Computed values

| Crystal | Symmetry | Case | Method | Result |
|---|---|---|---|---|
| In3ScN4 | P-43m | - | SevenNet-l3i5 (machine-learned potential) | average volume per atom 15.7 Å³/atom |
| MoZrSe2Te2 | - | sheet | BLYP | net spin moment 0.33 μ_B/atom |